DFT results

- Rh4YSr2Sb3 (P-4m2): r2SCAN+SOC (remark: doubtful: the average over energy may be far from the value at the Fermi level itself, and can even change the other way) density of states within about 0.4 eV of the Fermi energy 0.617 states/eV per atom
- Hf2CuZn6 (P-3m1), (10-10) surface, 9.2 Å film: BEEF-vdW WF 4.09 eV
- Ta2MoWSi2C6 (Cm): r2SCAN+D3(BJ)-ATM density of states within about 0.4 eV of the Fermi energy 0.382 states/eV per atom
- CuGe2P3 (010) (Cc), thickness t = 5.7 Å: DFT-r2SCAN (remark: doubtful) WF 5.21 eV
- Ni2ZrSi2 (I4/mmm), Zn at the Ni position, sublattice concentration 1/10: DFT-r2SCAN density of states within about 0.4 eV of the Fermi energy 0.481 states/eV per atom
- AuCo8 (I4/mmm): PBEsol+DMFT computed bandgap energy 0.00 eV
- Rh8Cr (100) (I4/mmm), thickness t = 8.0 Å: r2SCAN+rVV10 γ_surf 3.05 J/m2
- ordered In0.4Al0.6P0.6As0.4 (100) (Imm2), thickness t = 8.1 Å: EV93 ionization energy 5.09 eV
- CuYOSe (P4/nmm): DD-RSH-CAM computed bandgap energy 2.99 eV; vs measured: optical gap = 2.58 eV (polycrystal, bulk)
- AuSb (P21/m): TM computed bandgap energy 0.00 eV
- Pd3Fe (P63/mmc): DFT-PBEsol density of states within about 0.4 eV of the Fermi energy 0.875 states/eV per atom, near-E_F spin polarization -41.92 %, largest single-site spin moment (m_max) 3.288 Bohr magnetons; vs measured: Pd3Fe (Cu3Au type, Pm-3m): ordered moment = 2.72 μB (for Fe, ordered state)
- Ga2AlAsP2 (C2): DFT-PBEsol density of states within about 0.4 eV of the Fermi energy 0.327 states/eV per atom
- 2H-YCuO2 (P63/mmc), (11-20) surface, 7.0 Å film: DFT-HSE06 ionization energy 4.93 eV
- Ga2Ru2V3 (10-11) (R-3m), thickness t = 10.7 Å: PET-OMAD-S (machine-learned potential) γ_surf 2.72 J/m2
- TlKTe5 (Cm), neutral native Te interstitial, 28-atom simulation cell, with respect to the elemental phases: PET-OMat-S (machine-learned potential) (remark: doubtful) formation enthalpy 0.82 eV
- rhombohedral graphite (carbon), substitutional Li, sublattice concentration 1/50: r2SCAN+rVV10 (remark: doubtful: the k-mesh, or the interpolation on it, may be too coarse) lattice volume change on a per-atom basis 2.801 %
- WNb3Se8 (Cm): r2SCAN+D3(BJ) lattice parameter a 12.93 angstrom, lattice constant b 3.416 angstrom, c-axis lattice parameter 11.86 angstrom, mass density 7.020 g/cm³, average nearest-neighbor distance ⟨d_NN⟩ 2.565 angstrom, β (conventional cell) 98.85 deg
- Nb5Ta4 (10-10) (P-3m1), thickness t = 16.1 Å: r2SCAN+SOC (remark: doubtful: it includes the strain energy of another functional's geometry) γ_surf 2.66 J/m2
- Tl2MgSiTe4 (100) (I-42m), thickness t = 12.5 Å: DFT-HSE06 ionization energy 5.89 eV
- Zr4NiZn3 (P4/mmm), (110) surface, 9.2 Å film: DFT-HSE06 WF 4.09 eV
- Zn4Au3Rh2 (P-3m1), neutral Rh on the Au site (next to 6 Rh and 8 Zn), supercell of 36 atoms: DFT-PBEsol density of states within about 0.4 eV of the Fermi energy 0.277 states/eV per atom
- spinel nickel orthogermanate, Fe at the Ge position, sublattice concentration 1/4: LDA+U M_tot per cell 20 Bohr magnetons, largest single-site spin moment (m_max) 4.103 Bohr magnetons
- PtSnO4 (100) (Cmmm), thickness t = 9.8 Å: DFT-PBEsol WF 7.27 eV
- ordered ZnP0.5Sb0.25As1.25 (Cm): DFT-HSE06 computed bandgap energy 0.63 eV